Relaxed structures from a DFT study of Ti at the coincidence interface of Mo(110) with Ti(0001)

They can include metastable forms and reference structures, such as a clean host or a free molecule. Learned potentials proposed many of the starting structures, and made any amorphous part.

A periodic cell (Mo89Ti57), relaxed in r2SCAN with the first 29 atoms held:
146
Lattice="0 7.7175 0 -13.6428 0 0 -0.4604 0.2847 22.5876" pbc="T T T"
Ti -8.291 3.054 19.287
Ti -9.329 5.986 19.28
Ti -10.351 1.197 19.369
Ti -13.25 1.734 19.386
Ti -2.464 1.994 19.376
Ti -5.329 2.305 19.384
Ti -11.328 4.028 19.397
Ti -0.557 4.403 19.378
Ti -3.414 4.654 19.372
Ti -6.286 5.035 19.383
Ti -12.299 6.763 19.404
Ti -1.513 7.059 19.379
Ti -4.371 7.33 19.373
Ti -7.268 7.846 19.357
Mo -0.627 0.633 21.62
Mo -8.83 0.688 21.631
Mo -3.367 0.73 21.611
Mo -9.736 3.237 21.642
Mo -1.538 3.235 21.611
Mo -4.283 3.332 21.618
Mo -13.357 5.752 21.632
Mo -2.453 5.841 21.608
Mo -7.922 5.859 21.638
Mo -5.194 5.923 21.632
Mo -11.559 0.61 21.684
Mo -6.092 0.772 21.662
Mo -12.452 3.169 21.651
Mo -7.003 3.317 21.664
Mo -10.648 5.784 21.671
Mo -4.725 1.711 1.25
Mo -1.998 1.694 1.232
Mo -2.907 4.275 1.233
Mo -0.18 4.251 1.238
Mo -1.088 6.831 1.234
Mo -3.816 6.851 1.24
Mo -12.911 1.677 1.253
Mo -10.167 1.667 1.285
Mo -7.457 1.709 1.296
Mo -11.083 4.238 1.269
Mo -8.361 4.267 1.305
Mo -5.641 4.289 1.261
Mo -12.002 6.815 1.261
Mo -9.262 6.821 1.304
Mo -6.549 6.863 1.274
Mo -11.096 0.409 3.493
Mo -8.354 0.406 3.491
Mo -5.623 0.406 3.488
Mo -2.902 0.411 3.477
Mo -0.185 0.403 3.476
Mo -12.009 2.975 3.478
Mo -9.273 2.983 3.491
Mo -6.527 2.977 3.489
Mo -3.81 2.986 3.481
Mo -1.092 2.979 3.475
Mo -12.915 5.546 3.476
Mo -7.443 5.546 3.498
Mo -10.19 5.556 3.491
Mo -4.715 5.557 3.484
Mo -2 5.554 3.475
Mo -12.92 1.691 5.71
Mo -10.188 1.687 5.695
Mo -7.45 1.702 5.721
Mo -4.713 1.698 5.718
Mo -1.997 1.693 5.723
Mo -11.095 4.265 5.715
Mo -8.35 4.276 5.694
Mo -5.626 4.281 5.723
Mo -2.901 4.264 5.724
Mo -0.186 4.267 5.71
Mo -12.017 6.84 5.704
Mo -9.268 6.837 5.704
Mo -3.808 6.844 5.724
Mo -1.09 6.832 5.719
Mo -6.532 6.85 5.718
Mo -11.076 0.393 7.902
Mo -8.37 0.429 7.915
Mo -0.172 0.384 7.945
Mo -12.007 2.956 7.917
Ti -9.283 3.004 7.896
Mo -6.527 3.006 7.934
Mo -12.9 5.53 7.939
Mo -10.192 5.568 7.891
Mo -7.469 5.583 7.933
Mo -5.631 0.425 7.952
Mo -2.9 0.411 7.965
Mo -3.819 2.988 7.963
Mo -1.074 2.97 7.954
Mo -1.993 5.542 7.963
Mo -4.72 5.574 7.959
Mo -12.914 1.622 10.118
Mo -7.456 1.79 10.102
Mo -11.069 4.247 10.144
Mo -8.353 4.333 10.121
Mo -12.004 6.796 10.129
Mo -9.263 6.868 10.147
Mo -6.546 6.94 10.139
Mo -10.174 1.693 10.171
Mo -1.991 1.655 10.169
Mo -4.73 1.752 10.17
Mo -13.812 4.184 10.15
Mo -2.905 4.259 10.173
Mo -5.643 4.352 10.155
Mo -1.076 6.769 10.165
Mo -3.819 6.868 10.175
Ti -2.89 0.383 12.416
Ti -5.752 0.652 12.404
Ti -8.648 1.153 12.42
Ti -11.71 2.195 12.44
Ti -0.978 2.752 12.414
Ti -3.839 3.038 12.413
Ti -6.699 3.334 12.39
Ti -12.701 5.027 12.406
Ti -1.938 5.434 12.418
Ti -4.797 5.696 12.414
Ti -7.666 6.063 12.392
Ti -13.664 7.766 12.405
Ti -9.652 4.052 12.5
Ti -10.683 6.978 12.512
Ti -7.327 0.239 14.703
Ti -10.336 1.067 14.732
Ti -13.246 1.584 14.743
Ti -2.473 2.009 14.735
Ti -5.368 2.444 14.713
Ti -8.278 3.048 14.722
Ti -11.357 3.835 14.729
Ti -0.553 4.311 14.737
Ti -3.44 4.71 14.738
Ti -6.358 5.186 14.7
Ti -9.296 5.927 14.74
Ti -12.318 6.573 14.742
Ti -1.512 7.027 14.731
Ti -4.404 7.428 14.73
Ti -5.753 0.778 17.044
Ti -6.679 3.503 17.045
Ti -2.879 0.36 17.053
Ti -8.65 1.278 17.066
Ti -11.672 2.111 17.085
Ti -0.948 2.655 17.059
Ti -3.841 3.059 17.058
Ti -9.685 4.121 17.05
Ti -12.633 4.89 17.09
Ti -1.911 5.376 17.051
Ti -4.799 5.771 17.052
Ti -7.635 6.237 17.057
Ti -10.709 7.006 17.067
Ti -13.623 7.637 17.078

A periodic cell (Mo89Ti57), relaxed in r2SCAN with the first 29 atoms held:
146
Lattice="0 7.7175 0 -13.6428 0 0 -0.4604 0.2847 22.5876" pbc="T T T"
Ti -8.291 3.054 19.287
Ti -9.329 5.986 19.28
Ti -10.351 1.197 19.369
Ti -13.25 1.734 19.386
Ti -2.464 1.994 19.376
Ti -5.329 2.305 19.384
Ti -11.328 4.028 19.397
Ti -0.557 4.403 19.378
Ti -3.414 4.654 19.372
Ti -6.286 5.035 19.383
Ti -12.299 6.763 19.404
Ti -1.513 7.059 19.379
Ti -4.371 7.33 19.373
Ti -7.268 7.846 19.357
Mo -0.627 0.633 21.62
Mo -8.83 0.688 21.631
Mo -3.367 0.73 21.611
Mo -9.736 3.237 21.642
Mo -1.538 3.235 21.611
Mo -4.283 3.332 21.618
Mo -13.357 5.752 21.632
Mo -2.453 5.841 21.608
Mo -7.922 5.859 21.638
Mo -5.194 5.923 21.632
Mo -11.559 0.61 21.684
Mo -6.092 0.772 21.662
Mo -12.452 3.169 21.651
Mo -7.003 3.317 21.664
Mo -10.648 5.784 21.671
Mo -4.725 1.711 1.25
Mo -1.998 1.694 1.231
Mo -2.906 4.275 1.232
Mo -0.179 4.251 1.238
Mo -1.086 6.831 1.237
Mo -3.816 6.851 1.24
Mo -12.913 1.677 1.251
Mo -10.167 1.667 1.285
Mo -7.458 1.709 1.298
Mo -11.082 4.238 1.273
Mo -8.359 4.268 1.302
Mo -5.639 4.289 1.258
Mo -12 6.816 1.264
Mo -9.261 6.821 1.3
Mo -6.548 6.863 1.275
Mo -11.098 0.404 3.485
Mo -8.354 0.406 3.489
Mo -5.621 0.408 3.488
Mo -2.901 0.413 3.478
Mo -0.185 0.403 3.473
Mo -12.008 2.974 3.478
Mo -9.275 2.979 3.498
Mo -6.527 2.978 3.491
Mo -3.809 2.988 3.479
Mo -1.09 2.981 3.475
Mo -12.913 5.547 3.482
Mo -7.441 5.548 3.491
Mo -10.184 5.551 3.491
Mo -4.712 5.557 3.482
Mo -1.997 5.554 3.477
Mo -12.914 1.69 5.717
Mo -10.178 1.7 5.694
Mo -7.444 1.702 5.713
Mo -4.713 1.698 5.725
Mo -1.996 1.694 5.716
Mo -11.099 4.268 5.704
Mo -8.349 4.267 5.704
Mo -5.624 4.279 5.723
Mo -2.9 4.265 5.723
Mo -0.186 4.261 5.711
Mo -12.015 6.831 5.693
Mo -9.272 6.841 5.713
Mo -6.532 6.843 5.714
Mo -3.807 6.844 5.725
Mo -1.088 6.829 5.717
Ti -11.082 0.393 7.896
Mo -8.356 0.439 7.914
Mo -5.637 0.424 7.947
Mo -0.185 0.389 7.942
Mo -11.995 2.967 7.915
Mo -9.289 3.002 7.902
Mo -6.539 3.01 7.937
Mo -12.889 5.529 7.938
Mo -10.172 5.544 7.89
Mo -7.459 5.581 7.933
Mo -2.891 0.407 7.964
Mo -3.81 2.984 7.962
Mo -1.08 2.969 7.957
Mo -1.99 5.539 7.962
Mo -4.717 5.571 7.958
Mo -12.902 1.612 10.112
Mo -7.443 1.779 10.104
Mo -13.814 4.178 10.148
Mo -8.349 4.325 10.115
Mo -11.998 6.786 10.134
Mo -9.279 6.876 10.134
Mo -6.547 6.934 10.139
Mo -10.175 1.71 10.169
Mo -4.729 1.748 10.162
Mo -1.991 1.652 10.176
Mo -11.085 4.253 10.157
Mo -2.904 4.256 10.176
Mo -5.642 4.35 10.154
Mo -1.075 6.767 10.165
Mo -3.818 6.865 10.17
Ti -2.892 0.381 12.413
Ti -5.754 0.65 12.405
Ti -8.656 1.169 12.414
Ti -11.718 2.202 12.447
Ti -0.98 2.749 12.412
Ti -3.842 3.036 12.413
Ti -6.702 3.338 12.389
Ti -12.706 5.027 12.412
Ti -1.941 5.432 12.416
Ti -4.8 5.695 12.414
Ti -7.674 6.067 12.387
Ti -13.663 7.767 12.407
Ti -9.667 4.077 12.499
Ti -10.695 6.999 12.511
Ti -7.336 0.247 14.7
Ti -10.335 1.069 14.732
Ti -13.249 1.583 14.746
Ti -2.476 2.01 14.734
Ti -5.373 2.448 14.712
Ti -8.287 3.055 14.715
Ti -11.358 3.838 14.736
Ti -0.557 4.31 14.737
Ti -3.444 4.711 14.737
Ti -6.365 5.193 14.698
Ti -9.301 5.931 14.738
Ti -12.322 6.574 14.744
Ti -1.515 7.027 14.731
Ti -4.408 7.43 14.729
Ti -5.755 0.779 17.044
Ti -6.682 3.505 17.042
Ti -2.88 0.361 17.052
Ti -8.652 1.282 17.066
Ti -11.672 2.112 17.087
Ti -0.951 2.656 17.059
Ti -3.843 3.059 17.057
Ti -9.685 4.124 17.052
Ti -12.634 4.891 17.091
Ti -1.913 5.376 17.05
Ti -4.801 5.772 17.051
Ti -7.637 6.24 17.055
Ti -10.71 7.008 17.067
Ti -13.625 7.637 17.079

A periodic cell (Mo89Ti57), relaxed in r2SCAN with the first 29 atoms held:
146
Lattice="0 7.7175 0 -13.6428 0 0 -0.4604 0.2847 22.5876" pbc="T T T"
Ti -8.291 3.054 19.287
Ti -9.329 5.986 19.28
Ti -10.351 1.197 19.369
Ti -13.25 1.734 19.386
Ti -2.464 1.994 19.376
Ti -5.329 2.305 19.384
Ti -11.328 4.028 19.397
Ti -0.557 4.403 19.378
Ti -3.414 4.654 19.372
Ti -6.286 5.035 19.383
Ti -12.299 6.763 19.404
Ti -1.513 7.059 19.379
Ti -4.371 7.33 19.373
Ti -7.268 7.846 19.357
Mo -0.627 0.633 21.62
Mo -8.83 0.688 21.631
Mo -3.367 0.73 21.611
Mo -9.736 3.237 21.642
Mo -1.538 3.235 21.611
Mo -4.283 3.332 21.618
Mo -13.357 5.752 21.632
Mo -2.453 5.841 21.608
Mo -7.922 5.859 21.638
Mo -5.194 5.923 21.632
Mo -11.559 0.61 21.684
Mo -6.092 0.772 21.662
Mo -12.452 3.169 21.651
Mo -7.003 3.317 21.664
Mo -10.648 5.784 21.671
Mo -4.725 1.711 1.249
Mo -1.998 1.694 1.232
Mo -2.906 4.275 1.232
Mo -0.179 4.251 1.239
Mo -1.088 6.831 1.234
Mo -3.817 6.851 1.242
Mo -12.913 1.677 1.25
Mo -10.168 1.666 1.282
Mo -7.457 1.709 1.299
Mo -11.081 4.238 1.27
Mo -8.36 4.267 1.305
Mo -5.639 4.289 1.259
Mo -12.002 6.816 1.262
Mo -9.262 6.822 1.3
Mo -6.55 6.862 1.278
Mo -11.097 0.407 3.487
Mo -8.358 0.41 3.491
Mo -5.623 0.405 3.493
Mo -2.903 0.41 3.478
Mo -0.186 0.402 3.474
Mo -12.007 2.974 3.48
Mo -9.271 2.987 3.499
Mo -6.527 2.978 3.491
Mo -3.81 2.985 3.479
Mo -1.091 2.977 3.474
Mo -12.916 5.543 3.476
Mo -10.189 5.556 3.491
Mo -7.441 5.551 3.49
Mo -4.714 5.555 3.482
Mo -1.999 5.552 3.476
Mo -12.921 1.693 5.711
Mo -10.189 1.693 5.704
Mo -7.444 1.698 5.712
Mo -4.712 1.702 5.721
Mo -1.997 1.693 5.721
Mo -11.099 4.266 5.707
Mo -8.357 4.261 5.698
Mo -5.63 4.28 5.729
Mo -2.901 4.264 5.718
Mo -0.185 4.266 5.717
Mo -12.015 6.845 5.703
Mo -9.263 6.834 5.713
Mo -3.808 6.846 5.723
Mo -1.09 6.831 5.72
Mo -6.531 6.854 5.709
Mo -11.084 0.394 7.903
Mo -5.637 0.424 7.95
Mo -0.174 0.388 7.946
Mo -8.383 0.451 7.913
Mo -11.991 2.952 7.919
Mo -9.273 3 7.902
Mo -6.537 2.995 7.939
Mo -12.892 5.531 7.936
Mo -10.196 5.554 7.896
Ti -7.461 5.585 7.926
Mo -2.9 0.414 7.964
Mo -3.811 2.986 7.966
Mo -1.082 2.974 7.954
Mo -2.002 5.545 7.963
Mo -4.704 5.568 7.956
Mo -12.914 1.621 10.117
Mo -7.439 1.776 10.108
Mo -13.81 4.186 10.143
Mo -8.355 4.311 10.132
Mo -12.002 6.796 10.129
Mo -9.246 6.856 10.133
Mo -6.546 6.939 10.143
Mo -10.176 1.697 10.159
Mo -1.99 1.658 10.173
Mo -4.725 1.755 10.169
Mo -11.082 4.253 10.152
Mo -2.903 4.261 10.181
Mo -5.653 4.359 10.151
Mo -1.075 6.77 10.162
Mo -3.818 6.868 10.176
Ti -2.888 0.384 12.414
Ti -5.745 0.652 12.402
Ti -8.649 1.165 12.414
Ti -11.716 2.2 12.438
Ti -0.978 2.755 12.417
Ti -3.84 3.04 12.411
Ti -6.697 3.335 12.394
Ti -12.703 5.03 12.411
Ti -1.936 5.437 12.418
Ti -4.794 5.696 12.418
Ti -7.666 6.063 12.393
Ti -13.662 7.771 12.407
Ti -9.654 4.065 12.501
Ti -10.686 6.984 12.5
Ti -7.328 0.247 14.699
Ti -10.336 1.066 14.725
Ti -13.246 1.586 14.743
Ti -2.473 2.01 14.736
Ti -5.367 2.447 14.713
Ti -8.283 3.053 14.721
Ti -11.355 3.834 14.732
Ti -0.553 4.312 14.739
Ti -3.439 4.711 14.738
Ti -6.36 5.19 14.701
Ti -9.301 5.933 14.737
Ti -12.315 6.575 14.743
Ti -1.512 7.027 14.731
Ti -4.404 7.43 14.731
Ti -5.754 0.779 17.044
Ti -6.68 3.504 17.045
Ti -2.878 0.361 17.053
Ti -8.653 1.28 17.065
Ti -11.669 2.112 17.085
Ti -0.949 2.656 17.06
Ti -3.841 3.06 17.057
Ti -9.686 4.126 17.052
Ti -12.632 4.891 17.091
Ti -1.911 5.377 17.052
Ti -4.799 5.772 17.052
Ti -7.636 6.24 17.055
Ti -10.709 7.01 17.069
Ti -13.623 7.637 17.078

A periodic cell (Mo89Ti57), relaxed in r2SCAN with the first 29 atoms held:
146
Lattice="0 7.7175 0 -13.6428 0 0 -0.4604 0.2847 22.5876" pbc="T T T"
Ti -8.291 3.054 19.287
Ti -9.329 5.986 19.28
Ti -10.351 1.197 19.369
Ti -13.25 1.734 19.386
Ti -2.464 1.994 19.376
Ti -5.329 2.305 19.384
Ti -11.328 4.028 19.397
Ti -0.557 4.403 19.378
Ti -3.414 4.654 19.372
Ti -6.286 5.035 19.383
Ti -12.299 6.763 19.404
Ti -1.513 7.059 19.379
Ti -4.371 7.33 19.373
Ti -7.268 7.846 19.357
Mo -0.627 0.633 21.62
Mo -8.83 0.688 21.631
Mo -3.367 0.73 21.611
Mo -9.736 3.237 21.642
Mo -1.538 3.235 21.611
Mo -4.283 3.332 21.618
Mo -13.357 5.752 21.632
Mo -2.453 5.841 21.608
Mo -7.922 5.859 21.638
Mo -5.194 5.923 21.632
Mo -11.559 0.61 21.684
Mo -6.092 0.772 21.662
Mo -12.452 3.169 21.651
Mo -7.003 3.317 21.664
Mo -10.648 5.784 21.671
Mo -12.911 1.677 1.25
Mo -1.997 1.694 1.232
Mo -2.907 4.274 1.234
Mo -0.179 4.251 1.241
Mo -1.087 6.831 1.233
Mo -3.816 6.851 1.244
Mo -10.167 1.667 1.283
Mo -7.456 1.709 1.298
Mo -4.726 1.71 1.251
Mo -11.082 4.238 1.268
Mo -8.361 4.267 1.302
Mo -5.639 4.29 1.258
Mo -12.001 6.816 1.262
Mo -9.261 6.822 1.3
Mo -6.551 6.862 1.274
Mo -11.097 0.403 3.486
Mo -8.357 0.409 3.492
Mo -5.618 0.411 3.492
Mo -2.901 0.409 3.476
Mo -0.186 0.399 3.475
Mo -12.008 2.971 3.48
Mo -9.272 2.984 3.493
Mo -6.53 2.982 3.489
Mo -3.809 2.987 3.477
Mo -1.091 2.975 3.473
Mo -12.916 5.541 3.477
Mo -2 5.55 3.48
Mo -10.189 5.554 3.491
Mo -7.439 5.553 3.491
Mo -4.717 5.559 3.482
Mo -12.919 1.69 5.705
Mo -10.184 1.696 5.71
Mo -7.442 1.693 5.712
Mo -4.717 1.694 5.711
Mo -2 1.695 5.727
Mo -11.099 4.266 5.71
Mo -8.355 4.27 5.703
Mo -5.62 4.271 5.729
Mo -2.898 4.272 5.711
Mo -0.185 4.267 5.713
Mo -12.012 6.843 5.709
Mo -9.267 6.834 5.707
Mo -6.538 6.846 5.717
Mo -3.806 6.841 5.719
Mo -1.086 6.834 5.714
Mo -11.083 0.398 7.902
Mo -8.374 0.428 7.916
Mo -5.618 0.426 7.947
Mo -0.172 0.389 7.948
Mo -12 2.958 7.919
Mo -9.27 2.999 7.901
Mo -6.557 3.001 7.933
Mo -12.9 5.537 7.936
Mo -10.182 5.55 7.897
Mo -7.457 5.583 7.933
Mo -2.89 0.395 7.962
Ti -3.809 2.987 7.963
Mo -1.065 2.968 7.952
Mo -2 5.542 7.963
Mo -4.728 5.578 7.955
Mo -12.913 1.62 10.124
Mo -7.436 1.771 10.103
Mo -13.811 4.187 10.149
Mo -11.082 4.25 10.146
Mo -8.349 4.318 10.12
Mo -5.628 4.337 10.149
Mo -11.999 6.799 10.125
Mo -9.262 6.863 10.143
Mo -6.55 6.927 10.137
Mo -10.172 1.704 10.15
Mo -4.729 1.742 10.173
Mo -2.002 1.665 10.17
Mo -2.901 4.264 10.185
Mo -1.072 6.775 10.168
Mo -3.817 6.864 10.175
Ti -2.886 0.38 12.419
Ti -5.749 0.656 12.398
Ti -8.648 1.174 12.413
Ti -11.718 2.213 12.438
Ti -0.974 2.752 12.423
Ti -3.839 3.038 12.417
Ti -6.703 3.342 12.394
Ti -12.707 5.039 12.407
Ti -1.942 5.436 12.41
Ti -4.801 5.699 12.418
Ti -7.673 6.071 12.397
Ti -13.665 7.775 12.407
Ti -9.666 4.085 12.502
Ti -10.694 7.006 12.509
Ti -7.329 0.252 14.698
Ti -10.337 1.075 14.727
Ti -13.245 1.587 14.745
Ti -2.474 2.011 14.738
Ti -5.372 2.45 14.712
Ti -8.288 3.062 14.719
Ti -11.36 3.84 14.732
Ti -0.555 4.315 14.738
Ti -3.441 4.715 14.736
Ti -6.361 5.194 14.701
Ti -9.303 5.939 14.739
Ti -12.318 6.577 14.745
Ti -1.514 7.026 14.73
Ti -4.408 7.435 14.731
Ti -5.755 0.781 17.044
Ti -6.682 3.506 17.044
Ti -2.879 0.362 17.053
Ti -8.652 1.283 17.064
Ti -11.67 2.115 17.086
Ti -0.949 2.659 17.061
Ti -3.843 3.061 17.058
Ti -9.687 4.128 17.052
Ti -12.634 4.893 17.091
Ti -1.912 5.378 17.051
Ti -4.8 5.774 17.053
Ti -7.636 6.243 17.055
Ti -10.711 7.013 17.069
Ti -13.625 7.64 17.078

A periodic cell (Mo89Ti57), relaxed in r2SCAN with the first 29 atoms held:
146
Lattice="0 7.7175 0 -13.6428 0 0 -0.4604 0.2847 22.5876" pbc="T T T"
Ti -8.291 3.054 19.287
Ti -9.329 5.986 19.28
Ti -10.351 1.197 19.369
Ti -13.25 1.734 19.386
Ti -2.464 1.994 19.376
Ti -5.329 2.305 19.384
Ti -11.328 4.028 19.397
Ti -0.557 4.403 19.378
Ti -3.414 4.654 19.372
Ti -6.286 5.035 19.383
Ti -12.299 6.763 19.404
Ti -1.513 7.059 19.379
Ti -4.371 7.33 19.373
Ti -7.268 7.846 19.357
Mo -0.627 0.633 21.62
Mo -8.83 0.688 21.631
Mo -3.367 0.73 21.611
Mo -9.736 3.237 21.642
Mo -1.538 3.235 21.611
Mo -4.283 3.332 21.618
Mo -13.357 5.752 21.632
Mo -2.453 5.841 21.608
Mo -7.922 5.859 21.638
Mo -5.194 5.923 21.632
Mo -11.559 0.61 21.684
Mo -6.092 0.772 21.662
Mo -12.452 3.169 21.651
Mo -7.003 3.317 21.664
Mo -10.648 5.784 21.671
Mo -1.997 1.696 1.233
Mo -2.907 4.276 1.236
Mo -0.177 4.253 1.238
Mo -1.088 6.832 1.234
Mo -3.815 6.853 1.242
Mo -12.914 1.678 1.252
Mo -10.167 1.669 1.283
Mo -7.458 1.711 1.295
Mo -4.726 1.712 1.25
Mo -11.082 4.239 1.268
Mo -8.36 4.269 1.303
Mo -5.64 4.291 1.257
Mo -11.999 6.818 1.261
Mo -9.261 6.823 1.3
Mo -6.548 6.863 1.278
Mo -11.099 0.407 3.488
Mo -8.355 0.412 3.492
Mo -5.622 0.415 3.486
Mo -2.903 0.414 3.474
Mo -0.183 0.401 3.473
Mo -12.006 2.974 3.481
Mo -9.274 2.987 3.492
Mo -6.526 2.984 3.491
Mo -3.811 2.992 3.479
Mo -1.095 2.978 3.479
Mo -12.918 5.544 3.476
Mo -10.186 5.556 3.491
Mo -7.44 5.555 3.493
Mo -4.713 5.563 3.488
Mo -1.995 5.554 3.474
Mo -12.922 1.703 5.708
Mo -10.182 1.694 5.71
Mo -7.445 1.706 5.71
Mo -4.709 1.699 5.73
Mo -1.992 1.701 5.708
Mo -11.099 4.275 5.709
Mo -8.353 4.268 5.71
Mo -5.628 4.28 5.72
Mo -2.902 4.271 5.718
Mo -0.18 4.27 5.71
Mo -12.01 6.841 5.702
Mo -9.267 6.843 5.71
Mo -6.534 6.848 5.72
Mo -3.81 6.84 5.711
Mo -1.095 6.842 5.724
Mo -13.797 0.395 7.941
Mo -11.095 0.401 7.9
Mo -8.363 0.442 7.92
Mo -5.646 0.43 7.947
Mo -11.99 2.971 7.915
Mo -9.283 3.001 7.904
Mo -6.539 3.009 7.941
Mo -12.902 5.533 7.938
Mo -10.182 5.567 7.897
Mo -7.458 5.579 7.931
Ti -2.899 0.411 7.966
Mo -3.818 3.004 7.961
Mo -1.092 2.972 7.953
Mo -1.981 5.538 7.959
Mo -4.71 5.574 7.96
Mo -12.918 1.634 10.116
Mo -7.443 1.785 10.114
Mo -13.809 4.195 10.146
Mo -8.351 4.328 10.111
Mo -12.001 6.809 10.134
Mo -9.263 6.878 10.135
Mo -6.547 6.935 10.139
Mo -10.173 1.71 10.15
Mo -4.718 1.742 10.163
Mo -1.989 1.662 10.18
Mo -11.084 4.267 10.153
Mo -5.645 4.348 10.158
Mo -2.904 4.262 10.178
Mo -1.089 6.786 10.16
Mo -3.819 6.86 10.184
Ti -2.887 0.38 12.42
Ti -5.751 0.649 12.415
Ti -8.646 1.148 12.414
Ti -11.716 2.185 12.438
Ti -0.982 2.748 12.405
Ti -3.841 3.039 12.418
Ti -6.697 3.333 12.393
Ti -12.699 5.02 12.416
Ti -1.933 5.429 12.422
Ti -4.796 5.699 12.408
Ti -7.666 6.056 12.391
Ti -13.656 7.76 12.412
Ti -9.651 4.048 12.494
Ti -10.68 6.968 12.513
Ti -7.333 0.238 14.704
Ti -10.331 1.061 14.726
Ti -13.248 1.583 14.744
Ti -2.471 2.01 14.734
Ti -5.368 2.443 14.717
Ti -8.281 3.045 14.717
Ti -11.35 3.83 14.73
Ti -0.555 4.304 14.736
Ti -3.441 4.711 14.74
Ti -6.356 5.186 14.699
Ti -9.295 5.919 14.738
Ti -12.317 6.57 14.746
Ti -1.51 7.023 14.734
Ti -4.405 7.426 14.732
Ti -5.754 0.777 17.047
Ti -6.681 3.503 17.044
Ti -2.878 0.36 17.053
Ti -8.651 1.278 17.066
Ti -11.669 2.109 17.085
Ti -0.948 2.654 17.059
Ti -3.841 3.058 17.058
Ti -9.685 4.121 17.052
Ti -12.631 4.889 17.09
Ti -1.911 5.375 17.052
Ti -4.799 5.77 17.052
Ti -7.635 6.237 17.056
Ti -10.707 7.005 17.067
Ti -13.622 7.637 17.08

A slab (Mo89Ti57, net moment 15.3 μB), relaxed in r2SCAN with the first 29 atoms held:
146
Lattice="0 7.7175 0 -13.6428 0 0 0 0 33.23" pbc="T T F"
Ti -8.291 3.054 13.339
Ti -9.329 5.986 13.331
Ti -7.268 0.128 13.408
Ti -10.351 1.197 13.42
Ti -13.25 1.734 13.438
Ti -2.464 1.994 13.427
Ti -5.329 2.305 13.435
Ti -11.328 4.028 13.448
Ti -0.557 4.403 13.429
Ti -3.414 4.654 13.423
Ti -6.286 5.035 13.434
Ti -1.513 7.059 13.43
Ti -4.371 7.33 13.424
Ti -12.299 6.763 13.455
Mo -11.559 0.61 15.735
Mo -0.627 0.633 15.671
Mo -8.83 0.688 15.682
Mo -3.367 0.73 15.662
Mo -6.092 0.772 15.713
Mo -12.452 3.169 15.702
Mo -9.736 3.237 15.693
Mo -1.538 3.235 15.662
Mo -7.003 3.317 15.715
Mo -4.283 3.332 15.669
Mo -13.357 5.752 15.683
Mo -10.648 5.784 15.722
Mo -2.453 5.841 15.659
Mo -7.922 5.859 15.689
Mo -5.194 5.923 15.683
Ti -2.846 0.344 6.503
Ti -5.77 0.859 6.513
Ti -8.691 1.426 6.55
Ti -0.886 2.565 6.522
Ti -3.815 3.089 6.499
Ti -6.744 3.614 6.52
Ti -12.584 4.777 6.543
Ti -1.868 5.313 6.512
Ti -4.792 5.83 6.506
Ti -7.72 6.377 6.532
Ti -13.557 7.533 6.533
Ti -11.605 2.011 6.558
Ti -9.655 4.195 6.571
Ti -10.627 6.964 6.572
Ti -7.359 0.348 8.719
Ti -13.22 1.516 8.727
Ti -2.489 2.03 8.695
Ti -5.396 2.549 8.692
Ti -8.325 3.113 8.739
Ti -11.281 3.728 8.742
Ti -0.55 4.265 8.714
Ti -3.461 4.768 8.698
Ti -6.381 5.305 8.699
Ti -12.252 6.483 8.734
Ti -1.523 7.008 8.701
Ti -4.43 7.514 8.697
Ti -10.294 0.968 8.756
Ti -9.306 5.903 8.756
Ti -2.871 0.357 11.104
Ti -5.747 0.799 11.102
Ti -0.94 2.635 11.117
Ti -3.834 3.065 11.105
Ti -6.678 3.527 11.103
Ti -9.683 4.137 11.144
Ti -12.625 4.863 11.149
Ti -1.906 5.362 11.108
Ti -4.792 5.786 11.105
Ti -7.639 6.261 11.126
Ti -13.61 7.612 11.133
Ti -8.655 1.304 11.153
Ti -11.662 2.087 11.156
Ti -10.698 6.993 11.15
Mo -10.631 1.949 17.926
Mo -13.371 1.958 17.888
Mo -7.922 1.991 17.935
Mo -5.189 1.993 17.884
Mo -2.458 1.976 17.867
Mo -11.541 4.519 17.906
Mo -8.825 4.548 17.941
Mo -0.637 4.533 17.875
Mo -6.103 4.573 17.895
Mo -3.368 4.556 17.865
Mo -12.461 7.096 17.902
Mo -9.724 7.103 17.939
Mo -7.017 7.144 17.91
Mo -4.278 7.134 17.875
Mo -1.548 7.113 17.868
Mo -11.558 0.685 20.127
Mo -8.821 0.687 20.134
Mo -6.086 0.69 20.125
Mo -3.364 0.693 20.11
Mo -0.643 0.682 20.113
Mo -12.469 3.254 20.124
Mo -9.736 3.263 20.135
Mo -6.997 3.26 20.127
Mo -4.273 3.269 20.112
Mo -1.552 3.258 20.11
Mo -13.374 5.824 20.113
Mo -10.65 5.833 20.134
Mo -7.906 5.831 20.133
Mo -5.183 5.839 20.111
Mo -2.458 5.834 20.111
Mo -13.375 1.971 22.347
Mo -5.183 1.978 22.348
Mo -2.457 1.974 22.343
Mo -3.368 4.55 22.343
Mo -1.547 7.116 22.344
Mo -10.645 1.971 22.356
Mo -7.912 1.976 22.355
Mo -11.557 4.543 22.356
Mo -8.824 4.547 22.356
Mo -0.646 4.541 22.353
Mo -6.087 4.551 22.358
Mo -12.471 7.115 22.356
Mo -9.732 7.118 22.356
Mo -7.001 7.121 22.356
Mo -4.269 7.125 22.353
Mo -11.556 0.687 24.583
Mo -8.824 0.688 24.593
Mo -6.093 0.685 24.589
Mo -3.367 0.682 24.578
Mo -0.653 0.697 24.602
Mo -4.262 3.25 24.603
Mo -12.465 3.263 24.589
Mo -9.734 3.259 24.592
Mo -7.002 3.261 24.584
Mo -1.548 3.265 24.577
Mo -13.37 5.837 24.582
Mo -10.648 5.836 24.592
Mo -7.911 5.83 24.593
Mo -5.187 5.827 24.582
Mo -2.458 5.833 24.583
Mo -13.335 1.975 26.714
Mo -10.65 1.981 26.71
Mo -7.91 1.967 26.71
Mo -5.223 1.972 26.714
Mo -8.824 4.537 26.708
Mo -6.096 4.544 26.72
Mo -0.657 4.537 26.704
Mo -11.559 4.567 26.712
Mo -3.391 4.575 26.713
Mo -12.462 7.121 26.72
Mo -9.736 7.13 26.709
Mo -7 7.098 26.712
Mo -4.257 7.128 26.704
Mo -1.524 7.09 26.713
Ti -2.457 1.974 26.817
